{"formula": "Zr-substituted ZnO (P63mc, Zn-site dopant fraction 6.25%, dopant concentration 2.6×10²¹ cm⁻³)", "case": "without spin-orbit coupling, periodic arrangement of neutral dopant atoms, undoped bulk r2SCAN cell dimensions", "xc": "TASK on r²SCAN geometries", "remark": "the same calculation in HSE06 missed its lab check", "cc component of the optical mass tensor for undoped host bands rigidly filled to the same electron density [m_0]": 0.639, "basal-plane (⊥ c) electron conductivity mass of the pristine host under equivalent rigid-band n-type doping [m_0]": 0.683}
{"formula": "ZnO (P63mc) with Lu on 2.78% of the Zn sites (1.2×10²¹ cm⁻³)", "case": "periodic array of neutral dopants, at the undoped r2SCAN lattice, no spin-orbit coupling", "xc": "TASK on r²SCAN geometries", "remark": "the same calculation in HSE06 missed its lab check", "cc component of the optical mass tensor for undoped host bands rigidly filled to the same electron density [m_0]": 0.447, "basal-plane (⊥ c) electron conductivity mass of the pristine host under equivalent rigid-band n-type doping [m_0]": 0.467}
{"formula": "R3m InGaZnO4 with 25% of the Ga atoms replaced by Si (3.1×10²¹ cm⁻³)", "case": "layered Ga/Zn ordering, periodically repeated neutral impurities, r2SCAN lattice of the pure host crystal, spin-orbit coupling not included", "xc": "TASK on r²SCAN geometries", "remark": "the same calculation in HSE06 missed its lab check", "cc component of the optical mass tensor for undoped host bands rigidly filled to the same electron density [m_0]": 1.07, "basal-plane (⊥ c) electron conductivity mass of the pristine host under equivalent rigid-band n-type doping [m_0]": 0.549}
{"formula": "2H-WS2 (P63/mmc) with Ta on 2% of the W sites (3.7×10²⁰ cm⁻³)", "case": "bulk layered crystal, periodic array of neutral dopants, at the undoped r2SCAN+rVV10 lattice, no spin-orbit coupling", "xc": "TASK on r²SCAN+rVV10 geometries", "remark": "the same calculation in HSE06 missed its lab check", "m*_opt along c (rigid-band model of the undoped host at the same hole density) [m_0]": 0.768, "optical effective mass in the plane normal to c of the pure host with the Fermi level rigidly shifted to give the same hole density [m_0]": 0.651}
{"formula": "W-doped SnO2 (P42/mnm, 3.12% of Sn sites substituted, 8.6×10²⁰ cm⁻³)", "case": "without spin-orbit coupling, periodic arrangement of neutral dopant atoms, undoped bulk r2SCAN cell dimensions", "xc": "TASK on r²SCAN geometries", "remark": "the same calculation in HSE06 missed its lab check; dopant states pin the Fermi level, so the carrier count is an estimate", "cc component of the optical mass tensor for undoped host bands rigidly filled to the same electron density [m_0]": 0.312, "basal-plane (⊥ c) electron conductivity mass of the pristine host under equivalent rigid-band n-type doping [m_0]": 0.377}
{"formula": "heavily Zn-doped GaN (P6₃mc) at a doping level of 6.1×10²⁰ cm⁻³ (1.39% of Ga replaced)", "case": "without spin-orbit coupling, periodic arrangement of neutral dopant atoms, undoped bulk r2SCAN cell dimensions", "xc": "TASK on r²SCAN geometries", "remark": "the same calculation in HSE06 missed its lab check", "m*_opt along c (rigid-band model of the undoped host at the same hole density) [m_0]": 1.47, "optical effective mass in the plane normal to c of the pure host with the Fermi level rigidly shifted to give the same hole density [m_0]": 1.41}
{"formula": "R3m InGaZnO4 with 25% of the Zn atoms replaced by Nb (3.1×10²¹ cm⁻³)", "case": "layered Ga/Zn ordering, periodically repeated neutral impurities, r2SCAN lattice of the pure host crystal, spin-orbit coupling not included", "xc": "HSE06 on r²SCAN geometries", "remark": "this method missed its lab check", "cc component of the optical mass tensor for undoped host bands rigidly filled to the same electron density [m_0]": 1.05, "basal-plane (⊥ c) electron conductivity mass of the pristine host under equivalent rigid-band n-type doping [m_0]": 0.532}
{"formula": "InGaZnO4 (R3m) with Si on 11.1% of the Ga sites (1.4×10²¹ cm⁻³)", "case": "crystal with Ga and Zn in separate layers, periodic array of neutral dopants, at the undoped r2SCAN lattice, no spin-orbit coupling", "xc": "HSE06 on r²SCAN geometries", "remark": "this method missed its lab check", "cc component of the optical mass tensor for undoped host bands rigidly filled to the same electron density [m_0]": 0.534, "basal-plane (⊥ c) electron conductivity mass of the pristine host under equivalent rigid-band n-type doping [m_0]": 0.424}
{"formula": "2H-MoSe2:Nb (P63/mmc, [Nb] = 5.0×10²⁰ cm⁻³, 3.12% of Mo sites)", "case": "layered bulk, neutral dopants in a periodic supercell, undoped r2SCAN+rVV10 lattice parameters, without SOC", "xc": "r²SCAN on r²SCAN+rVV10 geometries", "remark": "the same calculation in HSE06 missed its lab check", "m*_opt along c (rigid-band model of the undoped host at the same hole density) [m_0]": 1.41, "optical effective mass in the plane normal to c of the pure host with the Fermi level rigidly shifted to give the same hole density [m_0]": 0.870}
{"formula": "2H-WSe2:Ta (P63/mmc, [Ta] = 6.7×10²⁰ cm⁻³, 4.17% of W sites)", "case": "layered bulk, neutral dopants in a periodic supercell, undoped r2SCAN+rVV10 lattice parameters, without SOC", "xc": "r²SCAN on r²SCAN+rVV10 geometries", "remark": "the same calculation in HSE06 missed its lab check", "m*_opt along c (rigid-band model of the undoped host at the same hole density) [m_0]": 1.19, "optical effective mass in the plane normal to c of the pure host with the Fermi level rigidly shifted to give the same hole density [m_0]": 0.754}
{"formula": "2H-MoS2 (P63/mmc) with P on 6.25% of the S sites (2.3×10²¹ cm⁻³)", "case": "bulk layered crystal, periodic array of neutral dopants, at the undoped r2SCAN+rVV10 lattice, no spin-orbit coupling", "xc": "r²SCAN on r²SCAN+rVV10 geometries", "remark": "the same calculation in HSE06 missed its lab check", "m*_opt along c (rigid-band model of the undoped host at the same hole density) [m_0]": 1.17, "optical effective mass in the plane normal to c of the pure host with the Fermi level rigidly shifted to give the same hole density [m_0]": 0.885}
{"formula": "R3m InGaZnO4 with 11.1% of the Ga atoms replaced by Ce (1.4×10²¹ cm⁻³)", "case": "layered Ga/Zn ordering, periodically repeated neutral impurities, r2SCAN lattice of the pure host crystal, spin-orbit coupling not included", "xc": "r2SCAN meta-GGA", "remark": "the same calculation in HSE06 missed its lab check; dopant states pin the Fermi level, so the carrier count is an estimate", "cc component of the optical mass tensor for undoped host bands rigidly filled to the same electron density [m_0]": 0.330, "basal-plane (⊥ c) electron conductivity mass of the pristine host under equivalent rigid-band n-type doping [m_0]": 0.332}
{"formula": "Nb-substituted ZnO (P63mc, Zn-site dopant fraction 6.25%, dopant concentration 2.6×10²¹ cm⁻³)", "case": "without spin-orbit coupling, periodic arrangement of neutral dopant atoms, undoped bulk r2SCAN cell dimensions", "xc": "HSE06 on r²SCAN geometries", "remark": "this method missed its lab check", "cc component of the optical mass tensor for undoped host bands rigidly filled to the same electron density [m_0]": 0.538, "basal-plane (⊥ c) electron conductivity mass of the pristine host under equivalent rigid-band n-type doping [m_0]": 0.557}
{"formula": "InGaZnO4 (space group R3m) with 6.25% Zr substitution on the Ga sublattice (7.7×10²⁰ cm⁻³)", "case": "layered Ga/Zn ordering, periodically repeated neutral impurities, r2SCAN lattice of the pure host crystal, spin-orbit coupling not included", "xc": "r2SCAN meta-GGA", "remark": "the same calculation in HSE06 missed its lab check", "cc component of the optical mass tensor for undoped host bands rigidly filled to the same electron density [m_0]": 0.395, "basal-plane (⊥ c) electron conductivity mass of the pristine host under equivalent rigid-band n-type doping [m_0]": 0.389}
{"formula": "R3m InGaZnO4 with 11.1% of the Zn atoms replaced by Zr (1.4×10²¹ cm⁻³)", "case": "layered Ga/Zn ordering, periodically repeated neutral impurities, r2SCAN lattice of the pure host crystal, spin-orbit coupling not included", "xc": "HSE06 on r²SCAN geometries", "remark": "this method missed its lab check", "cc component of the optical mass tensor for undoped host bands rigidly filled to the same electron density [m_0]": 1.05, "basal-plane (⊥ c) electron conductivity mass of the pristine host under equivalent rigid-band n-type doping [m_0]": 0.514}
{"formula": "4H-SiC (P63mc) with Al on 0.781% of the Si sites (3.8×10²⁰ cm⁻³)", "case": "periodic array of neutral dopants, site beside 4 C (hexagonal), at the undoped r2SCAN lattice, site symmetry 3m, no spin-orbit coupling", "xc": "r2SCAN meta-GGA", "remark": "the same calculation in HSE06 missed its lab check; another form is close in energy, and other methods may prefer it", "m*_opt along c (rigid-band model of the undoped host at the same hole density) [m_0]": 1.22, "optical effective mass in the plane normal to c of the pure host with the Fermi level rigidly shifted to give the same hole density [m_0]": 1.17}
{"formula": "Mg-substituted GaN (P63mc, Ga-site dopant fraction 2.78%, dopant concentration 1.2×10²¹ cm⁻³)", "case": "without spin-orbit coupling, periodic arrangement of neutral dopant atoms, undoped bulk r2SCAN cell dimensions", "xc": "r2SCAN meta-GGA", "remark": "the same calculation in HSE06 missed its lab check", "m*_opt along c (rigid-band model of the undoped host at the same hole density) [m_0]": 1.46, "optical effective mass in the plane normal to c of the pure host with the Fermi level rigidly shifted to give the same hole density [m_0]": 1.44}
{"formula": "2H polytype of WSe2 (P63/mmc) with arsenic replacing 6.25% of the selenium (2.0×10²¹ dopant atoms per cm³)", "case": "layered bulk, neutral dopants in a periodic supercell, undoped r2SCAN+rVV10 lattice parameters, without SOC", "xc": "TASK on r²SCAN+rVV10 geometries", "remark": "the same calculation in HSE06 missed its lab check", "m*_opt along c (rigid-band model of the undoped host at the same hole density) [m_0]": 1.58, "optical effective mass in the plane normal to c of the pure host with the Fermi level rigidly shifted to give the same hole density [m_0]": 0.708}
{"formula": "heavily Ti-doped ZnO (P6₃mc) at a doping level of 8.8×10²⁰ cm⁻³ (2.08% of Zn replaced)", "case": "without spin-orbit coupling, periodic arrangement of neutral dopant atoms, undoped bulk r2SCAN cell dimensions", "xc": "r2SCAN meta-GGA", "remark": "the same calculation in HSE06 missed its lab check", "cc component of the optical mass tensor for undoped host bands rigidly filled to the same electron density [m_0]": 0.509, "basal-plane (⊥ c) electron conductivity mass of the pristine host under equivalent rigid-band n-type doping [m_0]": 0.530}
{"formula": "SnO2 (P42/mnm) doped on the O site at an atomic ratio H/(H+O) of 2.08% (1.1×10²¹ cm⁻³)", "case": "without spin-orbit coupling, periodic arrangement of neutral dopant atoms, undoped bulk r2SCAN cell dimensions", "xc": "r2SCAN meta-GGA", "remark": "the same calculation in HSE06 missed its lab check", "cc component of the optical mass tensor for undoped host bands rigidly filled to the same electron density [m_0]": 0.356, "basal-plane (⊥ c) electron conductivity mass of the pristine host under equivalent rigid-band n-type doping [m_0]": 0.435}
{"formula": "P-4m2 Si3Ge with 2.5×10²⁰ Al atoms/cm³ occupying 2.08% of the Ge positions", "case": "ordered alloy, neutral dopants in a periodic supercell, undoped r2SCAN lattice parameters, without SOC", "xc": "LAK on r²SCAN geometries", "remark": "the same calculation in HSE06 missed its lab check", "m*_opt along c (rigid-band model of the undoped host at the same hole density) [m_0]": 0.330, "optical effective mass in the plane normal to c of the pure host with the Fermi level rigidly shifted to give the same hole density [m_0]": 0.332}
{"formula": "2H-MoSe2 (P63/mmc) with Ta on 4.17% of the Mo sites (6.7×10²⁰ cm⁻³)", "case": "bulk layered crystal, periodic array of neutral dopants, at the undoped r2SCAN+rVV10 lattice, no spin-orbit coupling", "xc": "LAK on r²SCAN+rVV10 geometries", "remark": "the same calculation in HSE06 missed its lab check", "m*_opt along c (rigid-band model of the undoped host at the same hole density) [m_0]": 1.26, "optical effective mass in the plane normal to c of the pure host with the Fermi level rigidly shifted to give the same hole density [m_0]": 0.896}
{"formula": "2H polytype of WS2 (P63/mmc) with niobium replacing 12.5% of the tungsten (2.3×10²¹ dopant atoms per cm³)", "case": "layered bulk, neutral dopants in a periodic supercell, undoped r2SCAN+rVV10 lattice parameters, without SOC", "xc": "LAK on r²SCAN+rVV10 geometries", "remark": "the same calculation in HSE06 missed its lab check", "m*_opt along c (rigid-band model of the undoped host at the same hole density) [m_0]": 1.09, "optical effective mass in the plane normal to c of the pure host with the Fermi level rigidly shifted to give the same hole density [m_0]": 0.764}
{"formula": "2H-MoS2 (P63/mmc) with Ta on 4.17% of the Mo sites (7.7×10²⁰ cm⁻³)", "case": "bulk layered crystal, periodic array of neutral dopants, at the undoped r2SCAN+rVV10 lattice, no spin-orbit coupling", "xc": "HSE06 on r²SCAN+rVV10 geometries", "remark": "this method missed its lab check", "m*_opt along c (rigid-band model of the undoped host at the same hole density) [m_0]": 0.991, "optical effective mass in the plane normal to c of the pure host with the Fermi level rigidly shifted to give the same hole density [m_0]": 0.732}